Relaxed structures from a DFT study of S on O's site next to interstitial H in HfO2 (P21/c)

They can include metastable forms and reference structures, such as a clean host or a free molecule. Learned potentials proposed many of the starting structures, and made any amorphous part.

A periodic cell (HHf48O95S, net moment 1 μB), relaxed in HSE06:
145
Lattice="-4.2489 10.3633 -5.2169 4.2489 10.3633 5.2169 11.0918 -5.1816 -5.2374" pbc="T T T"
Hf 7.719 5.395 -8.942
O 6.156 6.528 -7.964
O 6.659 3.85 -7.766
O 6.644 9.046 -7.748
O 8.485 0.867 -7.035
O 3.358 6.037 -7.016
O 8.442 6.055 -7.047
O 8.444 11.172 -7.031
Hf 5.094 4.973 -6.772
Hf 5.079 10.153 -6.755
Hf 7.312 2.387 -6.338
Hf 2.193 7.543 -6.292
Hf 7.292 7.589 -6.331
O 9.028 -1.712 -6.056
O 3.916 3.453 -6.051
O 9.032 3.455 -6.059
O 9.043 8.629 -6.082
O -1.201 8.616 -6.033
O 3.909 8.624 -6.019
O 10.814 -3.948 -5.353
O 5.742 1.26 -5.355
O 5.735 6.452 -5.355
O 10.843 6.463 -5.352
O 10.844 11.618 -5.358
O 10.768 1.3 -5.324
O 0.626 6.425 -5.33
O 0.606 11.59 -5.318
O 5.73 11.617 -5.338
O 6.233 3.947 -5.195
O 1.109 9.089 -5.099
O 6.22 9.112 -5.123
O 8.059 6.943 -4.453
O 8.01 1.762 -4.41
O 2.927 6.886 -4.352
O -2.22 12.124 -4.406
O 2.938 12.075 -4.415
O 8.039 12.091 -4.431
Hf 4.695 2.798 -4.182
Hf 9.77 8.002 -4.161
Hf 9.762 13.164 -4.164
Hf 9.74 -2.356 -4.139
Hf 9.736 2.806 -4.116
Hf -0.47 7.988 -4.131
Hf 4.661 7.981 -4.133
Hf -0.45 13.136 -4.082
Hf 4.652 13.172 -4.148
Hf 12.007 0.249 -3.767
Hf 6.862 0.226 -3.701
Hf 1.776 5.339 -3.713
Hf 6.901 5.411 -3.747
Hf 11.974 5.424 -3.687
Hf 1.77 10.579 -3.699
Hf 6.869 10.583 -3.708
Hf 11.99 10.581 -3.713
Hf 6.87 15.756 -3.709
O 8.662 4.396 -3.468
O 8.601 14.688 -3.451
O 8.576 -0.858 -3.428
O 3.566 4.322 -3.421
O -1.642 9.523 -3.432
O 3.476 9.491 -3.415
O 8.597 9.51 -3.441
O 3.487 14.681 -3.421
O 5.259 1.307 -2.731
O 10.395 1.334 -2.726
O 6.062 3.792 -2.66
O 5.337 6.524 -2.733
O 10.424 6.55 -2.729
O 0.212 6.552 -2.734
O 0.181 11.713 -2.714
O 5.299 11.693 -2.723
O 10.421 11.709 -2.743
O 5.309 16.873 -2.722
O 5.79 -1.355 -2.496
O 0.617 3.756 -2.548
O 10.91 3.851 -2.5
O 5.787 9.031 -2.509
O 10.905 9.048 -2.515
O 0.634 9.085 -2.49
O 0.664 14.209 -2.492
O 5.791 14.205 -2.505
O 2.479 0.842 -1.789
O 7.592 0.841 -1.813
O 7.612 6.048 -1.815
O 12.713 6.04 -1.797
O 2.486 11.223 -1.793
O 7.613 11.23 -1.818
O 2.493 16.407 -1.802
Hf 4.534 4.852 -1.583
Hf 4.225 -0.259 -1.528
Hf -0.87 4.993 -1.535
Hf 9.335 4.973 -1.534
Hf 4.22 10.147 -1.529
Hf -0.947 10.192 -1.521
Hf 9.338 10.153 -1.546
Hf -0.901 15.343 -1.535
Hf 4.224 15.332 -1.536
H 3.59 2.354 -1.392
S 2.282 5.615 -1.23
Hf 1.195 2.327 -1.094
Hf 6.436 2.374 -1.103
Hf 11.546 2.358 -1.119
Hf 6.458 7.568 -1.086
Hf 11.554 7.576 -1.097
Hf 6.445 12.735 -1.095
Hf 1.324 12.753 -1.079
Hf 1.317 17.917 -1.092
O 3.206 3.136 -0.97
Hf 1.197 7.742 -1.006
O 13.282 3.418 -0.86
O 8.175 3.462 -0.82
O 3.026 8.616 -0.824
O 8.174 8.651 -0.814
O 3.055 13.818 -0.814
O 4.948 6.43 -0.101
O 9.988 6.441 -0.123
O 4.868 11.623 -0.111
O 0.207 3.897 0.104
O 10.478 3.924 0.102
O 5.343 9.117 0.093
O 10.475 9.117 0.1
O 0.184 9.172 0.137
O 0.242 14.305 0.107
O 5.37 14.283 0.104
O 0.238 19.47 0.091
O 5.402 3.892 0.152
O 7.218 6.907 0.806
O 12.277 6.922 0.8
O 2.035 12.125 0.825
O 7.188 12.088 0.802
O 2.052 17.288 0.81
O 1.91 7.154 1.02
Hf 3.764 7.982 1.083
Hf 8.919 7.982 1.076
Hf 3.774 13.158 1.071
Hf 6.017 5.413 1.52
Hf 6.014 10.569 1.513
O 2.642 4.344 1.719
O 7.726 9.484 1.799
O 2.651 9.583 1.764
O 2.628 14.711 1.783
O 4.424 6.511 2.489
O 4.429 11.662 2.503
O 4.916 9.005 2.7
Hf 3.334 10.122 3.675

A periodic cell (HHf48O95S, net moment 1 μB), relaxed in HSE06:
145
Lattice="-4.2489 10.3633 -5.2169 4.2489 10.3633 5.2169 11.0918 -5.1816 -5.2374" pbc="T T T"
Hf 7.753 5.435 -8.97
O 6.15 6.515 -7.942
O 6.66 3.855 -7.753
O 6.644 9.035 -7.72
O 8.435 0.88 -7.051
O 3.376 6.01 -7.039
O 8.446 5.992 -7.016
O 8.467 11.238 -7.018
Hf 5.104 4.954 -6.762
Hf 5.082 10.147 -6.747
Hf 7.289 2.399 -6.334
Hf 2.236 7.484 -6.304
Hf 7.309 7.547 -6.334
O 9.032 3.445 -6.07
O -1.019 8.43 -6.113
O 9.032 8.622 -6.068
O 9.013 -1.713 -6.046
O 3.909 3.452 -6.023
O 3.935 8.608 -6.044
O 5.744 1.261 -5.353
O 10.836 1.296 -5.359
O 10.84 6.438 -5.359
O 10.863 11.628 -5.364
O 10.765 -3.871 -5.326
O 0.659 6.387 -5.317
O 5.742 6.426 -5.341
O 0.662 11.587 -5.325
O 5.735 11.619 -5.345
O 6.217 3.917 -5.123
O 1.194 9.068 -5.107
O 6.225 9.104 -5.119
O 8.047 1.738 -4.436
O 2.965 6.867 -4.418
O 8.037 6.911 -4.426
O 2.946 12.091 -4.411
O 8.043 12.095 -4.436
Hf 9.77 2.817 -4.164
Hf 9.762 7.982 -4.162
O -2.34 12.333 -4.185
Hf 9.768 13.183 -4.171
Hf 9.735 -2.381 -4.122
Hf 4.645 2.787 -4.149
Hf -0.457 7.969 -4.149
Hf 4.668 7.98 -4.143
Hf -0.502 13.188 -4.1
Hf 4.66 13.163 -4.144
Hf 6.896 0.222 -3.74
Hf 11.976 0.25 -3.687
Hf 1.755 5.383 -3.691
Hf 6.87 5.394 -3.714
Hf 11.988 5.397 -3.715
Hf 1.771 10.584 -3.686
Hf 6.88 10.58 -3.719
Hf 11.959 10.584 -3.733
Hf 6.868 15.749 -3.715
O -1.602 9.54 -3.485
O 8.603 -0.833 -3.436
O 3.46 4.274 -3.4
O 8.591 4.322 -3.443
O 3.491 9.492 -3.43
O 8.597 9.497 -3.445
O 3.486 14.673 -3.432
O 8.591 14.674 -3.435
O 10.398 11.708 -2.751
O 5.299 1.292 -2.723
O 10.409 1.353 -2.733
O 0.183 6.532 -2.726
O 5.304 6.502 -2.729
O 10.414 6.521 -2.743
O 0.184 11.697 -2.723
O 5.307 11.689 -2.735
O 5.3 16.849 -2.728
O 5.899 -1.417 -2.551
O 5.779 3.824 -2.512
O 0.604 3.916 -2.496
O 10.898 3.856 -2.525
O 0.678 9.033 -2.514
O 5.793 9.016 -2.509
O 10.898 9.032 -2.528
O 0.662 14.195 -2.507
O 5.791 14.195 -2.509
H 2.496 1.905 -2.33
O 7.59 0.845 -1.807
O 2.494 6.048 -1.806
O 7.608 6.038 -1.816
O 12.723 6.049 -1.819
O 2.499 11.225 -1.808
O 7.616 11.226 -1.835
O 2.474 16.345 -1.794
Hf 4.48 -0.334 -1.51
Hf -0.956 5.023 -1.528
Hf 4.217 4.959 -1.528
Hf 9.334 4.968 -1.548
Hf 4.223 10.142 -1.541
Hf 9.333 10.149 -1.548
Hf -0.899 10.153 -1.54
Hf -0.894 15.342 -1.525
Hf 4.222 15.31 -1.532
S 2.232 0.447 -1.226
Hf 6.447 2.38 -1.083
Hf 11.554 2.394 -1.1
Hf 6.441 7.546 -1.1
Hf 1.321 7.57 -1.098
Hf 11.553 7.562 -1.111
Hf 1.318 12.736 -1.091
Hf 6.439 12.723 -1.099
Hf 1.36 17.906 -1.109
Hf 1.193 2.591 -1.004
O 8.168 3.451 -0.826
O 13.269 3.478 -0.839
O 3.055 8.634 -0.819
O 8.158 8.633 -0.822
O 3.052 13.797 -0.823
O 3.007 3.503 -0.744
O 4.869 6.433 -0.122
O 9.979 6.435 -0.135
O 4.874 11.604 -0.127
O 5.349 3.916 0.098
O 10.468 3.928 0.091
O 0.163 4.016 0.14
O 0.24 9.123 0.098
O 5.365 9.101 0.097
O 10.464 9.116 0.078
O 0.235 14.292 0.099
O 5.362 14.253 0.119
O 0.229 19.471 0.092
O 2.037 6.935 0.811
O 7.174 6.905 0.805
O 12.257 6.93 0.808
O 7.219 12.003 0.754
O 2.046 12.1 0.8
O 2.053 17.297 0.815
Hf 3.775 7.971 1.078
Hf 8.903 7.974 1.062
Hf 3.769 13.172 1.082
Hf 6.005 5.378 1.512
Hf 5.995 10.531 1.477
O 2.643 4.408 1.797
O 2.615 9.51 1.787
O 7.782 9.515 1.81
O 2.587 14.698 1.783
O 4.449 6.493 2.489
O 4.406 11.71 2.46
O 4.885 8.955 2.662
Hf 3.38 10.173 3.679
